Formula	Symmetry	Case	Functional	Remark	Result
Sn6Ir4Zr	-	(001)-cut slab, around 10 Å in thickness, indices relative to the ordered structure's axes, outermost Sn exchanged for Pb	LDA	-	work function 4.2 eV
SnGa3La4	No. 25	neutral Ga vacancy (site 1 of 3), 32-atom supercell, elemental reference states	r2SCAN	-	formation energy 2.4 eV
ordered Hf0.2Zr0.7Ti0.1Zn	No. 107	-	PET-OMat-S (machine-learned potential)	-	transverse speed of sound in a polycrystal 2.266 km/s; elastic Debye temperature 287.8 K
TaLi3O4	No. 13	neutral Li vacancy (site 6 of 6), 48-atom supercell, elemental reference states	PBEsol	-	formation energy 5.1 eV
AuLaAsH	No. 156	-	r2SCAN	doubtful: it includes the strain energy of another functional's geometry	formation energy -0.9 eV/atom
Zn2CdS2Te	No. 156	(11-20) slab, film thickness 6.1 Å	PBEsol	-	electron affinity 3.8 eV
Hg3Pb3SeTe2S3	No. 8	-	MS0	doubtful: it includes the strain energy of another functional's geometry	formation energy -0.2 eV/atom
ordered In0.75Ga0.25Se	No. 8	Ge incorporated on the In sublattice (site 3 of 3), sublattice concentration 1/12	r2SCAN+D3(BJ)	doubtful	net spin moment of the cell 0.111 μB; largest spin moment on one atom 0.022 μB
wurtzite-stannite Cu2MgSiSe4	-	-	PBE0	-	theoretical widest gap near the Fermi level 2.792 eV; theoretical gap between filled and empty levels 2.792 eV
Ta2Zr4Si4C	No. 12	-	BEEF-vdW	-	volume 19 Å³/atom
RhIr2	No. 71	(001) slab, film thickness 16.2 Å	HSE06	-	work function 4.7 eV
HfSrBaS4	No. 65	-	PBEsol	-	formation energy -1.9 eV/atom
Sb2SeTe2	-	neutral Te on the Sb site (next to 2 Se and 4 Te) in a sheet, cell size N_atoms = 20	mTASK	doubtful: the moment doesn't fit the electron count, so bands are partly filled on this k-mesh	net spin moment of the cell 0.555 μB; largest spin moment on one atom 0.167 μB
TaLa2NaO6	No. 146	F incorporated on the O sublattice (site 1 of 2), sublattice concentration 1/24	PBEsol	-	lattice constant a 5.848 Å; lattice constant c 14.16 Å; mean distance from the doped site to its nearest neighbour 2.223 Å; change in volume per atom -0.335 %
AgRbH2Br4	No. 23	(010) slab, film thickness 12.1 Å	HISS	-	theoretical band gap 4.9 eV
AuKI4	No. 14	(001) slab, film thickness 20.3 Å	PET-OMAD-S (machine-learned potential)	-	surface energy 0.1 J/m2
Ga3Al2As5	I-4m2	(100) surface, 6.0 Å film	SevenNet-l3i5 (machine-learned potential)	-	surface energy 0.6 J/m2
BiZrHf	No. 107	(100) slab, film thickness 11.2 Å	optB86b-vdW	-	work function 3.9 eV
SrS3	No. 41	(010) slab, film thickness 16.1 Å	v2-sregTM	-	theoretical band gap 1.4 eV
Pb3SSe2	C2/c	Te substituting for S, 1 in 6	PBEsol	-	substitution energy 0.5 eV
ordered Hg0.4Zn0.6S0.8Se0.2	No. 119	(100) slab, film thickness 5.9 Å	HSE06	-	theoretical band gap 2.3 eV
CuPdSr3	No. 11	-	SevenNet-0 (machine-learned potential)	-	volume 34 Å³/atom
AgYS2	No. 19	Br incorporated on the S sublattice (site 2 of 2), sublattice concentration 1/16	r2SCAN	-	theoretical widest gap near the Fermi level 1.758 eV; theoretical gap between filled and empty levels 0.000 eV
ordered Mg0.5Hg0.5Se	No. 1	neutral Hg vacancy (site 1 of 2), 32-atom supercell, elemental reference states	r2SCAN	-	formation energy 1.7 eV
Au3InAl	P21/m	-	PBEsol	-	density of states within about 0.2 eV of the Fermi level 0.274 states/eV per atom; shear modulus (Hill average) 19.49 GPa; Young's modulus (Hill average) 55.11 GPa; Poisson's ratio (Hill average) 0.413; longitudinal speed of sound in a polycrystal 3.175 km/s; transverse speed of sound in a polycrystal 1.220 km/s
CaMgAl	P-62m	-	HSE06	doubtful: it includes the strain energy of another functional's geometry	formation energy -0.2 eV/atom
ilmenite-type SnZnO3	No. 148	Co incorporated on the Zn sublattice, sublattice concentration 1/8	r2SCAN+rVV10	-	net spin moment of the cell 3 μB; largest spin moment on one atom 2.628 μB
WAs2	No. 36	-	HSE06	-	density of states within about 0.2 eV of the Fermi level 0.122 states/eV per atom
TlHgCsCl6	No. 149	Cd incorporated on the Tl sublattice, sublattice concentration 1/6	r2SCAN+rVV10	-	net spin moment of the cell 1 μB; largest spin moment on one atom 0.080 μB
AuPtCa2	No. 38	Zr incorporated on the Ca sublattice (next to 4 Au and 3 Pt), sublattice concentration 1/12	r2SCAN-L	doubtful: it includes the strain energy of another functional's geometry	substitution energy 0.8 eV
Cs4In2SeCl9	Cm	far pair	r2SCAN	-	shortest distance between the two Se atoms 6.459 Å
NbTi5Si6	Immm	neutral Si vacancy (site 1 of 3), 24-atom cell	r2SCAN	-	density of states within about 0.4 eV of the Fermi level 0.623 states/eV per atom